Simulation summary

Crystal; Symmetry; Case; Method; Remark; Result
La2 Mn1 N2; I4/mmm; -; r²SCAN; -; "modulus of rigidity (G) 66 GPa; modulus of elasticity in tension 163 GPa"
F7 Mn2 Mo1(011) surface; C222₁; -; r²SCAN; -; specific surface energy 0.67 J m⁻²
Cs8Pb7ZnO12; R3; -; r2SCAN+rVV10; -; mean atomic volume 25.9 Å³ per atom
Fe6 Sc1 Si6; P6/mmm; -; GGA-PBEsol; -; "maximum on-site magnetic moment 1.27 Bohr magnetons; J_s 0.00 T; absolute spin polarisation at the Fermi level 0.00 %; energy advantage of parallel spin alignment over the best alternative arrangement -14 meV per magnetic atom"
L10 NiPd; -; double counting: fixed, kelvin: 600; PBEsol+DMFT at 600 K with a fixed double counting, paramagnetic; -; "paramagnetic DMFT band gap 0.0 eV; mass renormalisation factor within DMFT 2.20; coefficient of the T-linear electronic heat capacity per formula unit in DMFT 30.7 mJ/(mol K²); largest long-time local moment (z component, paramagnetic DMFT) 0.50 Bohr magnetons; largest unscreened (instantaneous) local moment along one axis within DMFT 1.07 Bohr magnetons"
Cr1 Mo1 Ni6; P4/mmm; -; r²SCAN; -; "maximum on-site magnetic moment 2.54 Bohr magnetons; J_s 0.00 T; absolute spin polarisation at the Fermi level 0.00 %; energy advantage of parallel spin alignment over the best alternative arrangement -6 meV per magnetic atom"
C1 Nb1 Ni1; Pmma; -; r²SCAN; -; "modulus of rigidity (G) 131 GPa; modulus of elasticity in tension 334 GPa"
B1 O4 V1; I4₁/amd; -; HSE; -; "computed direct band gap 2.49 eV; D_calc 4.46 g cm⁻³"
Cl2 Fe1 O1; Immm; -; r2SCAN+U+rVV10; -; net magnetic moment μ 0.00 μB per atom
Fe2 Ge1 Sn1; P3̄m1; -; r²SCAN; -; "D_calc 7.21 g cm⁻³; energy above the convex hull of competing phases 87 meV per atom; cohesive energy per atom 4.08 eV per atom; DOS(E_F) 0.42 per eV per atom"
stibiocolumbite (NbSbO₄); -; -; HSE; -; heat of formation -2.15 eV per atom
Ca1 Cu3 O12 Re4; Im3̄; -; r2SCAN+U; -; "D_calc 9.11 g cm⁻³; energy above the convex hull of competing phases 184 meV per atom"
Ba2 Fe1 Mn1 O12 Sr2 Ta2; C2/m; -; r²SCAN; -; heat of formation -2.98 eV per atom
Au1 Fr1; Pm3̄m; -; HSE; -; "computed direct band gap 1.83 eV; computed band gap with SOC 1.08 eV"
Mo2 O7 Sn1; Pnma; -; r2SCAN+rVV10; -; "D_calc 6.01 g cm⁻³; energy above the convex hull of competing phases 35 meV per atom; cohesive energy per atom 5.58 eV per atom; DOS(E_F) 0.30 per eV per atom"
Mn11 Pd21; P4/mmm; -; r²SCAN; -; net magnetic moment μ 0.66 μB per atom
Cs1 Rb5 Te3; Pnma; -; HSEsol; -; "computed direct band gap 2.55 eV; computed band gap with SOC 2.40 eV; D_calc 3.81 g cm⁻³; energy above the convex hull of competing phases 9 meV per atom"
O1 Sc1 Zn1; P4/mmm; -; r²SCAN; the magnetic order is undecided; net magnetic moment μ 0.03 μB per atom
Nb1 Sc1 Se4; P2/c; -; r2SCAN+rVV10; -; heat of formation -1.28 eV per atom
Pt1 Te5 Ti1 Y1; P2₁/m; -; r2SCAN+rVV10; -; mean atomic volume 28.3 Å³ per atom
CuFeHf2O6; P21/c; -; r2SCAN+U; -; computed energy gap 0.57 eV
AlWO5; P-1; -; r2SCAN+rVV10; -; net magnetic moment μ 0.00 μB per atom
vanadium monoselenide; P6₃/mmc; -; r2SCAN+rVV10; -; compression modulus 87 GPa
Ag3RuCl6; P63/m; -; r2SCAN+rVV10; -; mean atomic volume 21.2 Å³ per atom